Relaxed structures from a DFT study of these cases:
- tricarbonyl(trimethylenemethane)ruthenium adsorbed on a full inhibitor layer of aniline (bound by aniline → C6H6N* + H*; 2.7 per nm²) on bare amorphous Al2O3
- the reaction [C6H6N]* + Ru(tmm)(CO)3 → [C6H6N]Ru(tmm)(CO)2* + CO (Ru(tmm)(CO)3 = tricarbonyl(trimethylenemethane)ruthenium) at a full inhibitor layer of aniline (bound by aniline → C6H6N* + H*; 2.7 per nm²) on bare amorphous Al2O3
- the reaction Ru(tmm)(CO)3 → Ru(tmm)(CO)2* + CO (Ru(tmm)(CO)3 = tricarbonyl(trimethylenemethane)ruthenium) at a full inhibitor layer of aniline (bound by aniline → C6H6N* + H*; 2.7 per nm²) on bare amorphous Al2O3
- tricarbonyl(trimethylenemethane)ruthenium adsorbed on a full inhibitor layer of aniline (bound by aniline → C6H6N* + H*; 2.7 per nm²), less one molecule per cell, on bare amorphous Al2O3
- the reaction Ru(tmm)(CO)3 → Ru(tmm)(CO)2* + CO (Ru(tmm)(CO)3 = tricarbonyl(trimethylenemethane)ruthenium) at a full inhibitor layer of aniline (bound by aniline → C6H6N* + H*; 2.7 per nm²), less one molecule per cell, on bare amorphous Al2O3
- the reaction [C6H6N]* + Ru(tmm)(CO)3 → [C6H6N]Ru(tmm)(CO)2* + CO (Ru(tmm)(CO)3 = tricarbonyl(trimethylenemethane)ruthenium) at a full inhibitor layer of aniline (bound by aniline → C6H6N* + H*; 2.7 per nm²), less one molecule per cell, on bare amorphous Al2O3

They can include metastable forms and reference structures, such as a clean host or a free molecule. Learned potentials proposed many of the starting structures, and made any amorphous part.

A slab (Al36C25H33N3O60Ru), relaxed in r2SCAN+rVV10 with the first 52 atoms held:
158
Lattice="10.3634 0 0 -0.0736 10.699 0 0 0 30" pbc="T T F"
H 0.559 4.656 6
H 9.607 0.713 6.199
H 5.632 10.403 6.731
O 0.467 5.129 6.829
O 9.748 10.666 6.761
H 9.216 6.821 7.071
O 5.081 10.394 7.52
H 5.85 3.325 7.611
H 1.074 0.032 7.696
O 8.667 6.339 7.703
O 9.895 2.857 7.856
O 7.309 9.059 7.923
O 7.394 1.112 8.008
O 5.21 2.731 8.013
O 2.407 3.369 8.13
Al 9.449 4.684 8.081
Al 1.776 5.05 8.104
O 2.843 6.349 8.106
Al 8.641 10.293 8.097
O 1.708 0.529 8.281
Al 1.059 2.227 8.485
Al 5.694 1.061 8.626
O 7.882 4.029 8.639
O 9.609 8.793 8.656
Al 8.473 2.212 8.85
Al 5.698 9.097 8.78
Al 8.071 7.672 8.858
O 3.776 9.044 9.201
Al 3.864 3.176 9.336
O 0.419 4.942 9.326
O 9.387 0.712 9.424
Al 3.141 7.388 9.432
O 4.031 1.361 9.509
O 6.329 7.542 9.528
Al 2.936 10.63 9.5
O 5.972 10.427 9.972
Al 6.879 4.149 10.114
O 0.801 2.328 10.245
O 5.134 4.168 10.174
Al 10.305 8.272 10.16
O 1.593 7.613 10.329
O 9.011 7.104 10.36
O 7.605 2.534 10.503
O 2.728 4.054 10.619
Al 0.226 0.58 10.739
O 4.096 6.629 10.674
Al 0.954 4.024 10.781
O 1.936 10.629 10.955
O 7.274 5.504 11.122
Al 5.875 6.843 11.183
O 9.971 9.604 11.252
Al 4.009 4.947 11.604
Al 5.82 10.157 11.673
Al 8.927 6.037 11.775
O 10.214 4.715 11.934
Al 8.039 1.728 12.043
Al 1.799 7.193 12.072
O 9.772 1.357 12.172
O 6.252 8.426 12.165
O 7.08 0.384 12.452
O 0.069 7.368 12.545
O 2.453 5.64 12.648
O 5.213 5.938 12.622
O 4.323 10.511 12.633
O 4.527 3.477 12.729
Al 2.456 10.377 12.687
Al 9.996 9.07 12.936
O 2.595 8.471 12.988
O 2.218 1.467 13.338
O 7.583 2.781 13.487
O 8.61 5.634 13.55
O 0.826 10.2 13.556
Al 0.393 1.287 13.683
Al 10.117 4.689 13.723
Al 3.437 2.59 13.839
Al 5.909 3.244 13.848
Al 6.945 8.607 13.793
O 8.598 9.125 13.987
O 10.284 3.034 14.191
Al 5.224 6.13 14.314
Al 4.913 0.041 14.373
Al 2.495 5.359 14.395
O 4.939 1.816 14.558
O 6.575 7.168 14.745
Al 2.869 8.333 14.74
O 0.809 5.612 14.849
O 6.364 9.964 14.807
O 9.44 0.908 14.884
O 2.955 3.83 14.904
O 6.13 4.702 14.863
O 3.625 6.678 14.927
Al 8.67 2.545 14.953
Al 7.716 5.748 15.08
O 3.59 9.82 15.156
Al 8.058 10.498 15.305
O 8.607 4.244 15.774
O 1.373 8.033 15.769
H 6.407 1.716 15.906
O 8.902 6.9 15.979
N 7.394 1.619 16.128
Al 0.281 6.623 16.183
H 8.602 7.833 16.191
H 1.2 8.808 16.35
H 0.425 10.552 16.394
H 8.742 4.228 16.732
N 8.372 9.481 16.849
H 1.836 4.049 16.855
H 7.518 9.244 17.345
C 0.294 10.161 17.399
C 7.53 1.89 17.509
H 9.689 2.034 17.467
O 6.842 5.585 17.525
H 3.672 7.254 17.791
H 5.436 8.942 17.759
C 9.405 9.627 17.767
H 5.42 1.817 17.905
C 1.784 4.07 17.938
N 0.418 6.076 17.904
H 2.342 0.002 18.016
C 8.79 2.123 18.074
H 2.985 2.321 18.104
C 6.405 1.977 18.336
C 1.316 10.292 18.336
C 6.39 6.086 18.457
H 10.273 6.685 18.538
C 1.07 5.078 18.603
C 2.436 3.078 18.655
C 5.392 8.998 18.844
C 3.619 7.365 18.868
C 9.239 9.231 19.104
H 5.944 9.81 19.306
C 8.92 2.436 19.421
H 2.791 6.87 19.357
H 8.275 8.837 19.403
C 4.205 8.515 19.476
C 6.537 2.291 19.681
C 1.125 9.91 19.657
H 9.909 2.611 19.827
Ru 5.582 7.007 19.899
C 2.393 3.043 20.045
C 1.033 5.04 20.009
C 10.257 9.38 20.031
C 7.794 2.525 20.232
H 5.649 2.364 20.298
H 1.918 10.028 20.383
H 0.478 5.808 20.542
H 2.901 2.263 20.598
C 1.684 4.038 20.713
C 5.067 5.478 20.936
C 4.242 8.492 20.906
C 7.134 7.287 20.985
H 10.083 9.081 21.058
H 7.893 2.776 21.282
H 3.416 8.035 21.437
H 4.774 9.279 21.427
O 4.787 4.598 21.608
O 8.032 7.435 21.68
H 1.638 4.035 21.796

A slab (Al36C25H33N3O60Ru), relaxed in r2SCAN+rVV10 with the first 52 atoms held:
158
Lattice="10.3634 0 0 -0.0736 10.699 0 0 0 30" pbc="T T F"
H 0.559 4.656 6
H 9.607 0.713 6.199
H 5.632 10.403 6.731
O 0.467 5.129 6.829
O 9.748 10.666 6.761
H 9.216 6.821 7.071
O 5.081 10.394 7.52
H 5.85 3.325 7.611
H 1.074 0.032 7.696
O 8.667 6.339 7.703
O 9.895 2.857 7.856
O 7.309 9.059 7.923
O 7.394 1.112 8.008
O 5.21 2.731 8.013
O 2.407 3.369 8.13
Al 9.449 4.684 8.081
Al 1.776 5.05 8.104
O 2.843 6.349 8.106
Al 8.641 10.293 8.097
O 1.708 0.529 8.281
Al 1.059 2.227 8.485
Al 5.694 1.061 8.626
O 7.882 4.029 8.639
O 9.609 8.793 8.656
Al 8.473 2.212 8.85
Al 5.698 9.097 8.78
Al 8.071 7.672 8.858
O 3.776 9.044 9.201
Al 3.864 3.176 9.336
O 0.419 4.942 9.326
O 9.387 0.712 9.424
Al 3.141 7.388 9.432
O 4.031 1.361 9.509
O 6.329 7.542 9.528
Al 2.936 10.63 9.5
O 5.972 10.427 9.972
Al 6.879 4.149 10.114
O 0.801 2.328 10.245
O 5.134 4.168 10.174
Al 10.305 8.272 10.16
O 1.593 7.613 10.329
O 9.011 7.104 10.36
O 7.605 2.534 10.503
O 2.728 4.054 10.619
Al 0.226 0.58 10.739
O 4.096 6.629 10.674
Al 0.954 4.024 10.781
O 1.936 10.629 10.955
O 7.274 5.504 11.122
Al 5.875 6.843 11.183
O 9.971 9.604 11.252
Al 4.009 4.947 11.604
Al 5.812 10.163 11.674
Al 8.929 6.036 11.766
O 10.203 4.7 11.928
Al 8.036 1.732 12.051
Al 1.797 7.194 12.071
O 9.77 1.357 12.18
O 6.248 8.432 12.157
O 7.075 0.387 12.455
O 0.064 7.366 12.539
O 2.445 5.637 12.632
O 5.212 5.932 12.623
O 4.317 10.508 12.645
O 4.539 3.468 12.727
Al 2.449 10.374 12.69
Al 9.992 9.068 12.936
O 2.583 8.471 12.998
O 2.21 1.462 13.342
O 7.583 2.781 13.509
O 8.611 5.633 13.533
O 0.82 10.195 13.562
Al 0.384 1.279 13.697
Al 10.102 4.668 13.711
Al 3.439 2.582 13.827
Al 6.945 8.621 13.782
Al 5.904 3.241 13.867
O 8.599 9.124 13.996
O 10.274 3.026 14.217
Al 5.213 6.136 14.315
Al 4.903 0.033 14.389
Al 2.485 5.358 14.378
O 4.931 1.811 14.568
O 6.581 7.167 14.706
O 0.793 5.604 14.822
Al 2.848 8.325 14.754
O 6.361 9.961 14.814
O 9.442 0.902 14.91
O 2.956 3.831 14.878
O 6.127 4.71 14.882
O 3.608 6.676 14.906
Al 8.661 2.538 14.988
Al 7.711 5.749 15.041
O 3.58 9.808 15.173
Al 8.055 10.497 15.33
O 8.576 4.257 15.796
O 1.344 7.997 15.788
H 6.399 1.717 15.956
O 8.867 6.878 16.008
N 7.39 1.603 16.149
Al 0.255 6.576 16.177
H 8.573 7.821 16.184
H 1.152 8.77 16.368
H 1.484 3.74 16.575
H 0.421 10.579 16.575
H 8.986 4.353 16.671
N 8.353 9.474 16.871
H 5.797 8.2 17.252
H 7.487 9.25 17.35
H 9.73 1.934 17.413
C 7.574 1.828 17.537
C 0.284 10.044 17.511
H 2.765 1.963 17.617
C 1.607 3.748 17.651
H 6.902 6.804 17.737
H 3.461 8.159 17.736
N 0.312 5.795 17.817
C 5.926 7.273 17.802
C 9.385 9.484 17.799
H 5.477 1.784 18.016
C 4.767 6.451 17.981
C 8.859 2.004 18.06
C 3.573 7.198 18.225
H 2.271 10.441 18.199
C 2.333 2.731 18.251
C 6.484 1.9 18.408
C 1.051 4.78 18.419
H 10.213 6.361 18.523
H 2.661 6.68 18.486
C 1.313 9.999 18.45
H 5.908 4.767 18.727
C 4.959 5.288 18.779
H 4.099 4.695 19.061
C 9.212 8.895 19.064
H 8.239 8.485 19.315
C 9.052 2.234 19.415
C 2.512 2.693 19.631
C 1.126 9.406 19.691
C 6.68 2.141 19.762
H 10.061 2.356 19.789
C 1.248 4.747 19.809
Ru 5.072 7.26 19.873
C 10.241 8.864 19.991
H 3.069 1.887 20.095
C 4.923 9.142 20.149
C 7.962 2.306 20.275
O 4.744 10.266 20.281
H 5.819 2.199 20.418
C 1.962 3.713 20.402
H 0.829 5.539 20.423
H 1.929 9.38 20.416
C 6.697 6.915 20.828
H 10.064 8.412 20.961
H 8.109 2.491 21.331
C 3.875 6.789 21.289
O 7.684 6.685 21.362
H 2.092 3.713 21.478
O 3.14 6.504 22.118

A slab (Al36C25H33N3O60Ru), relaxed in r2SCAN+rVV10 with the first 52 atoms held:
158
Lattice="10.3634 0 0 -0.0736 10.699 0 0 0 30" pbc="T T F"
H 0.559 4.656 6
H 9.607 0.713 6.199
H 5.632 10.403 6.731
O 0.467 5.129 6.829
O 9.748 10.666 6.761
H 9.216 6.821 7.071
O 5.081 10.394 7.52
H 5.85 3.325 7.611
H 1.074 0.032 7.696
O 8.667 6.339 7.703
O 9.895 2.857 7.856
O 7.309 9.059 7.923
O 7.394 1.112 8.008
O 5.21 2.731 8.013
O 2.407 3.369 8.13
Al 9.449 4.684 8.081
Al 1.776 5.05 8.104
O 2.843 6.349 8.106
Al 8.641 10.293 8.097
O 1.708 0.529 8.281
Al 1.059 2.227 8.485
Al 5.694 1.061 8.626
O 7.882 4.029 8.639
O 9.609 8.793 8.656
Al 8.473 2.212 8.85
Al 5.698 9.097 8.78
Al 8.071 7.672 8.858
O 3.776 9.044 9.201
Al 3.864 3.176 9.336
O 0.419 4.942 9.326
O 9.387 0.712 9.424
Al 3.141 7.388 9.432
O 4.031 1.361 9.509
O 6.329 7.542 9.528
Al 2.936 10.63 9.5
O 5.972 10.427 9.972
Al 6.879 4.149 10.114
O 0.801 2.328 10.245
O 5.134 4.168 10.174
Al 10.305 8.272 10.16
O 1.593 7.613 10.329
O 9.011 7.104 10.36
O 7.605 2.534 10.503
O 2.728 4.054 10.619
Al 0.226 0.58 10.739
O 4.096 6.629 10.674
Al 0.954 4.024 10.781
O 1.936 10.629 10.955
O 7.274 5.504 11.122
Al 5.875 6.843 11.183
O 9.971 9.604 11.252
Al 4.009 4.947 11.604
Al 5.795 10.168 11.679
Al 8.933 6.029 11.756
O 10.205 4.695 11.938
Al 8.038 1.724 12.048
Al 1.816 7.212 12.08
O 6.23 8.438 12.15
O 9.77 1.342 12.188
O 7.069 0.383 12.444
O 0.088 7.38 12.536
O 2.466 5.65 12.623
O 5.218 5.929 12.618
O 4.537 3.471 12.743
Al 2.441 10.393 12.679
O 4.311 10.489 12.709
Al 10.003 9.07 12.935
O 2.601 8.486 13.04
O 2.218 1.472 13.286
O 7.574 2.773 13.502
O 8.595 5.663 13.503
O 0.83 10.199 13.567
Al 0.396 1.272 13.714
Al 10.062 4.659 13.732
Al 3.427 2.584 13.834
Al 6.941 8.635 13.761
Al 5.904 3.244 13.882
O 8.6 9.116 13.979
O 10.275 3.004 14.199
Al 5.21 6.136 14.306
Al 4.9 0.04 14.445
Al 2.471 5.362 14.364
O 4.917 1.815 14.593
O 6.563 7.189 14.7
O 0.785 5.624 14.784
Al 2.852 8.324 14.797
O 6.381 9.987 14.811
O 9.421 0.884 14.92
O 2.949 3.841 14.887
O 6.132 4.723 14.887
O 3.608 6.67 14.912
Al 8.654 2.526 14.974
Al 7.717 5.776 15.023
O 3.614 9.792 15.328
Al 8.105 10.422 15.347
O 8.637 4.277 15.689
O 1.318 8.018 15.795
H 6.42 1.722 15.918
O 8.858 6.841 16.001
N 7.392 1.724 16.216
Al 0.238 6.579 16.154
C 1.666 1.925 16.31
H 8.629 7.837 16.257
H 1.402 8.65 16.546
H 9.061 4.367 16.561
H 5.44 7.993 16.592
N 8.274 9.229 16.794
H 7.348 8.838 16.953
H 2.783 5.171 17.119
O 1.382 2.555 17.201
H 6.178 10.359 17.257
H 10.13 0.39 17.403
C 7.394 2.268 17.525
H 9.532 2.485 17.644
C 4.959 7.913 17.56
H 5.255 2.258 17.743
N 0.266 5.765 17.772
H 4.563 6.948 17.843
Ru 3.55 9.659 17.884
C 8.821 9.483 18.073
C 6.203 2.491 18.221
C 8.588 2.634 18.152
C 2.583 5.193 18.187
C 5.67 10.168 18.188
H 9.781 5.971 18.291
C 9.728 10.522 18.266
C 1.994 8.775 18.466
C 5.307 8.845 18.572
C 3.147 0.588 18.682
H 4.616 4.777 18.683
C 1.288 5.437 18.651
H 5.926 0.185 18.975
H 7.753 7.887 19.043
C 3.621 4.958 19.073
O 1.262 8.229 19.17
C 8.437 8.718 19.182
O 3.018 1.511 19.359
C 8.604 3.138 19.444
C 10.228 0.164 19.543
C 6.22 2.952 19.53
H 0.53 1.008 19.674
C 4.404 8.864 19.695
H 9.556 3.39 19.897
C 1.064 5.385 20.034
H 3.943 7.934 20.011
H 5.282 3.044 20.061
C 7.419 3.281 20.153
C 3.397 4.941 20.446
H 0.068 5.598 20.411
C 8.883 9.048 20.453
H 4.56 9.604 20.47
C 9.724 10.139 20.644
C 2.104 5.143 20.916
H 4.213 4.767 21.137
H 7.427 3.637 21.176
H 8.559 8.456 21.301
H 10.053 10.41 21.64
H 1.905 5.13 21.982

A slab (Al36C24H33N3O59Ru), relaxed in r2SCAN+rVV10 with the first 52 atoms held:
156
Lattice="10.3634 0 0 -0.0736 10.699 0 0 0 30" pbc="T T F"
H 0.559 4.656 6
H 9.607 0.713 6.199
H 5.632 10.403 6.731
O 0.467 5.129 6.829
O 9.748 10.666 6.761
H 9.216 6.821 7.071
O 5.081 10.394 7.52
H 5.85 3.325 7.611
H 1.074 0.032 7.696
O 8.667 6.339 7.703
O 9.895 2.857 7.856
O 7.309 9.059 7.923
O 7.394 1.112 8.008
O 5.21 2.731 8.013
O 2.407 3.369 8.13
Al 9.449 4.684 8.081
Al 1.776 5.05 8.104
O 2.843 6.349 8.106
Al 8.641 10.293 8.097
O 1.708 0.529 8.281
Al 1.059 2.227 8.485
Al 5.694 1.061 8.626
O 7.882 4.029 8.639
O 9.609 8.793 8.656
Al 8.473 2.212 8.85
Al 5.698 9.097 8.78
Al 8.071 7.672 8.858
O 3.776 9.044 9.201
Al 3.864 3.176 9.336
O 0.419 4.942 9.326
O 9.387 0.712 9.424
Al 3.141 7.388 9.432
O 4.031 1.361 9.509
O 6.329 7.542 9.528
Al 2.936 10.63 9.5
O 5.972 10.427 9.972
Al 6.879 4.149 10.114
O 0.801 2.328 10.245
O 5.134 4.168 10.174
Al 10.305 8.272 10.16
O 1.593 7.613 10.329
O 9.011 7.104 10.36
O 7.605 2.534 10.503
O 2.728 4.054 10.619
Al 0.226 0.58 10.739
O 4.096 6.629 10.674
Al 0.954 4.024 10.781
O 1.936 10.629 10.955
O 7.274 5.504 11.122
Al 5.875 6.843 11.183
O 9.971 9.604 11.252
Al 4.009 4.947 11.604
Al 5.809 10.163 11.673
Al 8.939 6.027 11.758
O 10.21 4.689 11.947
Al 8.046 1.718 12.042
Al 1.812 7.207 12.068
O 9.777 1.34 12.192
O 6.241 8.433 12.154
O 7.096 0.366 12.427
O 0.088 7.378 12.538
O 2.462 5.653 12.635
O 5.218 5.931 12.622
O 4.543 3.469 12.731
Al 2.457 10.394 12.675
O 4.324 10.525 12.668
Al 9.992 9.067 12.945
O 2.635 8.493 12.966
O 2.232 1.461 13.371
O 7.583 2.757 13.506
O 8.6 5.655 13.504
O 0.841 10.187 13.547
Al 0.396 1.247 13.718
Al 10.065 4.642 13.747
Al 6.955 8.646 13.766
Al 3.441 2.608 13.855
Al 5.914 3.253 13.869
O 8.613 9.103 14.031
O 10.285 2.979 14.2
Al 5.211 6.143 14.311
Al 4.913 0.084 14.395
Al 2.471 5.374 14.381
O 4.943 1.843 14.596
O 6.559 7.199 14.721
Al 2.861 8.331 14.713
O 0.781 5.6 14.818
O 6.365 10.011 14.772
O 9.445 0.839 14.948
O 2.997 3.875 14.9
O 6.139 4.727 14.884
O 3.613 6.698 14.907
Al 8.681 2.489 14.958
Al 7.72 5.772 15.018
O 3.567 9.84 15.203
Al 8.056 10.447 15.449
O 1.298 8.068 15.622
O 8.625 4.247 15.668
O 8.861 6.823 16.003
H 6.461 1.72 16.135
Al 0.255 6.658 16.124
N 7.465 1.595 16.247
H 8.54 7.786 16.3
H 1.29 8.831 16.254
H 9.031 4.313 16.546
H 7.058 8.669 16.475
N 7.922 9.102 16.805
H 2.701 4.966 17.114
C 2.425 1.406 17.206
H 5.851 10.386 17.172
H 9.915 1.643 17.343
O 1.942 2.449 17.253
H 4.814 8.143 17.41
Ru 3.025 10.35 17.406
C 7.846 2.248 17.451
H 5.907 3.09 17.8
N 0.44 6.174 17.848
C 5.234 0.056 17.914
C 9.185 2.249 17.869
C 1.376 9.671 17.948
C 6.935 3.048 18.146
C 2.698 5.34 18.133
H 7.145 6.922 18.094
C 4.157 8.563 18.167
C 7.865 8.953 18.22
H 5.433 1.037 18.321
H 10.007 6.471 18.404
H 4.689 4.676 18.495
O 0.5 9.277 18.597
H 8.618 0.221 18.714
C 1.548 5.954 18.65
H 3.567 7.852 18.73
C 7.429 7.734 18.758
C 4.501 9.811 18.751
C 9.594 3.04 18.939
C 3.812 5.139 18.932
C 8.202 9.973 19.103
H 0.277 3.049 19.218
C 7.345 3.817 19.226
C 3.453 10.415 19.53
C 8.678 3.825 19.627
H 6.616 4.429 19.745
H 3.685 0.716 19.917
C 1.553 6.33 20.004
C 7.328 7.557 20.131
H 2.813 9.776 20.129
C 3.813 5.52 20.27
H 0.676 6.821 20.414
H 9.003 4.447 20.452
H 6.971 6.612 20.521
C 8.112 9.792 20.475
C 2.669 6.112 20.798
H 4.682 5.358 20.895
C 7.669 8.585 21.002
H 8.386 10.609 21.133
H 2.65 6.419 21.838
H 7.581 8.448 22.073

A slab (Al36C25H33N3O60Ru), relaxed in r2SCAN+rVV10 with the first 52 atoms held:
158
Lattice="10.3634 0 0 -0.0736 10.699 0 0 0 30" pbc="T T F"
H 0.559 4.656 6
H 9.607 0.713 6.199
H 5.632 10.403 6.731
O 0.467 5.129 6.829
O 9.748 10.666 6.761
H 9.216 6.821 7.071
O 5.081 10.394 7.52
H 5.85 3.325 7.611
H 1.074 0.032 7.696
O 8.667 6.339 7.703
O 9.895 2.857 7.856
O 7.309 9.059 7.923
O 7.394 1.112 8.008
O 5.21 2.731 8.013
O 2.407 3.369 8.13
Al 9.449 4.684 8.081
Al 1.776 5.05 8.104
O 2.843 6.349 8.106
Al 8.641 10.293 8.097
O 1.708 0.529 8.281
Al 1.059 2.227 8.485
Al 5.694 1.061 8.626
O 7.882 4.029 8.639
O 9.609 8.793 8.656
Al 8.473 2.212 8.85
Al 5.698 9.097 8.78
Al 8.071 7.672 8.858
O 3.776 9.044 9.201
Al 3.864 3.176 9.336
O 0.419 4.942 9.326
O 9.387 0.712 9.424
Al 3.141 7.388 9.432
O 4.031 1.361 9.509
O 6.329 7.542 9.528
Al 2.936 10.63 9.5
O 5.972 10.427 9.972
Al 6.879 4.149 10.114
O 0.801 2.328 10.245
O 5.134 4.168 10.174
Al 10.305 8.272 10.16
O 1.593 7.613 10.329
O 9.011 7.104 10.36
O 7.605 2.534 10.503
O 2.728 4.054 10.619
Al 0.226 0.58 10.739
O 4.096 6.629 10.674
Al 0.954 4.024 10.781
O 1.936 10.629 10.955
O 7.274 5.504 11.122
Al 5.875 6.843 11.183
O 9.971 9.604 11.252
Al 4.009 4.947 11.604
Al 5.827 10.156 11.667
Al 8.94 6.036 11.782
O 10.211 4.69 11.949
Al 8.04 1.735 12.057
Al 1.798 7.188 12.061
O 9.77 1.366 12.18
O 6.254 8.419 12.152
O 7.082 0.387 12.453
O 0.064 7.355 12.538
O 2.432 5.631 12.647
O 5.216 5.938 12.63
O 4.321 10.523 12.589
O 4.515 3.49 12.716
Al 2.454 10.39 12.685
O 2.592 8.49 12.929
Al 10 9.064 12.934
O 2.194 1.485 13.327
O 7.581 2.766 13.53
O 8.631 5.624 13.57
O 0.815 10.208 13.554
Al 0.37 1.279 13.702
Al 10.121 4.656 13.742
Al 3.422 2.599 13.819
Al 5.901 3.259 13.823
Al 6.947 8.573 13.776
O 8.596 9.097 13.98
Al 4.902 0.041 14.323
O 10.258 3.012 14.259
Al 5.225 6.142 14.327
Al 2.494 5.368 14.399
O 4.932 1.817 14.501
O 6.615 7.139 14.743
Al 2.861 8.367 14.677
O 6.323 9.916 14.764
O 9.409 0.868 14.909
O 2.962 3.835 14.906
O 6.127 4.696 14.867
O 0.805 5.599 14.888
O 3.605 6.726 14.85
Al 8.643 2.504 15.039
Al 7.728 5.706 15.084
O 3.513 9.89 15.064
Al 8.015 10.445 15.3
O 1.241 8.161 15.538
H 6.439 1.651 15.567
O 8.53 4.191 15.852
H 1.017 9.007 15.965
N 7.29 1.513 16.104
O 8.911 6.786 16.12
Al 0.326 6.71 16.156
H 8.573 7.738 16.296
H 8.997 4.277 16.701
H 0.171 10.673 16.657
N 8.247 9.315 16.801
H 4.757 1.85 16.881
H 1.358 3.159 17.135
H 7.345 9.073 17.206
H 2.892 4.632 17.268
C 6.809 1.497 17.445
H 5.331 4.829 17.398
H 10.059 2.529 17.567
C 3.335 5.576 17.555
C 4.718 5.7 17.593
C 0.018 10.169 17.608
C 5.435 1.638 17.7
C 9.192 9.448 17.817
C 0.579 3.073 17.889
N 1.085 6.525 17.865
C 2.52 6.659 17.873
C 5.306 6.927 17.883
H 6.384 7.01 17.924
C 4.5 8.026 18.147
C 3.118 7.886 18.16
H 8.716 1.146 18.361
H 0.715 7.318 18.392
H 2.496 8.737 18.398
H 4.934 8.996 18.371
H 1.864 0.291 18.472
C 7.654 1.263 18.527
C 0.907 10.389 18.655
C 8.797 5.213 18.927
O 7.641 5.257 18.894
C 4.935 1.501 18.987
H 2.939 3.789 19.098
C 8.98 8.886 19.087
H 3.87 1.614 19.157
Ru 0.249 4.878 19.2
C 0.937 2.931 19.275
H 8.071 8.32 19.27
C 2.082 3.639 19.734
C 7.145 1.124 19.813
H 9.246 2.568 19.909
C 0.665 9.866 19.918
C 5.783 1.234 20.055
C 9.88 9.103 20.12
C 10.198 2.985 20.193
H 7.828 0.917 20.63
H 1.358 10.043 20.731
H 2.288 3.639 20.797
C 0.389 5.878 20.786
H 5.39 1.122 21.058
C 4.103 6.088 21.07
H 9.678 8.68 21.096
H 0.054 2.979 21.254
O 4.141 7.156 21.425
O 0.489 6.37 21.823

A slab (Al36C24H33N3O59Ru), relaxed in r2SCAN+rVV10 with the first 52 atoms held:
156
Lattice="10.3634 0 0 -0.0736 10.699 0 0 0 30" pbc="T T F"
H 0.559 4.656 6
H 9.607 0.713 6.199
H 5.632 10.403 6.731
O 0.467 5.129 6.829
O 9.748 10.666 6.761
H 9.216 6.821 7.071
O 5.081 10.394 7.52
H 5.85 3.325 7.611
H 1.074 0.032 7.696
O 8.667 6.339 7.703
O 9.895 2.857 7.856
O 7.309 9.059 7.923
O 7.394 1.112 8.008
O 5.21 2.731 8.013
O 2.407 3.369 8.13
Al 9.449 4.684 8.081
Al 1.776 5.05 8.104
O 2.843 6.349 8.106
Al 8.641 10.293 8.097
O 1.708 0.529 8.281
Al 1.059 2.227 8.485
Al 5.694 1.061 8.626
O 7.882 4.029 8.639
O 9.609 8.793 8.656
Al 8.473 2.212 8.85
Al 5.698 9.097 8.78
Al 8.071 7.672 8.858
O 3.776 9.044 9.201
Al 3.864 3.176 9.336
O 0.419 4.942 9.326
O 9.387 0.712 9.424
Al 3.141 7.388 9.432
O 4.031 1.361 9.509
O 6.329 7.542 9.528
Al 2.936 10.63 9.5
O 5.972 10.427 9.972
Al 6.879 4.149 10.114
O 0.801 2.328 10.245
O 5.134 4.168 10.174
Al 10.305 8.272 10.16
O 1.593 7.613 10.329
O 9.011 7.104 10.36
O 7.605 2.534 10.503
O 2.728 4.054 10.619
Al 0.226 0.58 10.739
O 4.096 6.629 10.674
Al 0.954 4.024 10.781
O 1.936 10.629 10.955
O 7.274 5.504 11.122
Al 5.875 6.843 11.183
O 9.971 9.604 11.252
Al 4.009 4.947 11.604
Al 5.828 10.155 11.668
Al 8.939 6.036 11.781
O 10.212 4.692 11.95
Al 8.04 1.734 12.055
Al 1.797 7.187 12.061
O 9.771 1.365 12.178
O 6.255 8.418 12.155
O 7.083 0.387 12.453
O 0.064 7.356 12.539
O 2.433 5.632 12.648
O 5.217 5.937 12.63
O 4.322 10.521 12.591
O 4.516 3.491 12.716
Al 2.454 10.389 12.684
O 2.592 8.488 12.931
Al 9.999 9.064 12.934
O 2.197 1.484 13.327
O 7.582 2.769 13.524
O 8.63 5.627 13.569
O 0.817 10.207 13.553
Al 0.372 1.279 13.699
Al 10.119 4.658 13.744
Al 3.423 2.599 13.819
Al 5.902 3.259 13.823
Al 6.947 8.573 13.779
O 8.597 9.095 13.983
Al 4.903 0.039 14.326
O 10.264 3.011 14.254
Al 5.226 6.141 14.326
Al 2.494 5.369 14.399
O 4.933 1.816 14.499
O 6.612 7.14 14.749
Al 2.863 8.365 14.678
O 6.327 9.918 14.766
O 9.407 0.869 14.902
O 2.964 3.836 14.906
O 6.127 4.696 14.871
O 0.805 5.6 14.891
O 3.608 6.724 14.852
Al 8.646 2.505 15.029
Al 7.728 5.709 15.085
O 3.52 9.883 15.069
Al 8.016 10.447 15.305
H 6.444 1.65 15.559
O 1.259 8.154 15.563
O 8.545 4.192 15.837
H 1.054 8.987 16.025
N 7.295 1.522 16.101
O 8.909 6.788 16.119
Al 0.323 6.708 16.162
H 8.575 7.739 16.303
H 0.196 10.647 16.594
H 8.992 4.272 16.697
N 8.259 9.324 16.81
H 4.777 1.975 16.864
H 1.458 3.216 17.23
H 2.865 4.704 17.169
H 7.362 9.085 17.228
C 6.811 1.554 17.44
H 5.293 4.911 17.355
C 3.289 5.625 17.549
H 10.197 2.483 17.635
C 4.669 5.754 17.63
C 0.041 10.193 17.57
C 5.445 1.757 17.689
C 9.21 9.49 17.815
N 1.026 6.532 17.893
C 0.67 3.09 17.968
C 2.458 6.665 17.96
C 5.242 6.942 18.068
H 6.319 7.028 18.138
H 1.89 0.355 18.39
H 8.704 1.154 18.366
H 0.634 7.322 18.408
C 3.04 7.849 18.41
C 4.42 7.996 18.448
C 7.646 1.313 18.529
C 0.927 10.472 18.605
O 7.566 5.084 18.743
H 2.404 8.66 18.736
H 4.844 8.934 18.792
C 8.718 5.1 18.854
C 4.937 1.678 18.978
H 3.878 1.839 19.142
C 9.001 8.989 19.111
H 2.926 4.026 19.21
Ru 0.171 4.892 19.224
H 8.094 8.43 19.322
C 1.003 3.006 19.365
C 7.131 1.229 19.817
C 2.073 3.814 19.837
H 9.333 2.488 19.945
C 0.674 10.029 19.896
C 5.774 1.403 20.054
C 9.894 9.269 20.134
C 10.235 2.992 20.249
H 7.801 1.015 20.642
H 1.36 10.259 20.702
C 0.136 5.929 20.792
H 2.251 3.85 20.906
H 5.377 1.335 21.059
H 9.692 8.897 21.131
H 0.057 3.026 21.316
O 0.112 6.445 21.822
